First-principles data

According to r2SCAN + T-matrix, Al-site Sn in AlN (net charge +1 e) (remark: not checked against measurements; the defect's scattering is probably a little low; a weak resonance can come from the cell's size) has a phonon-scattering resonance frequency f_res of 4.1 THz. At the r2SCAN+rVV10 level, tris(dimethylamino)silane adsorbed on amorphous Si3N4 with 4.3 NH2 and 4.3 NH per nm² (1.16 nm² cell) (remark: one patch of a glass that a learned potential made; the reference surface relaxed to a lower form; the slab has a lower form) shows a Δμ per cell on adsorption (positive for positive end outward) of 0.13 e Å, a zero-point energy correction to the adsorption energy of 0.05 eV and an adsorption entropy ΔS_ads at 250 °C and 1 bar, harmonic approximation of -194 J/(mol K).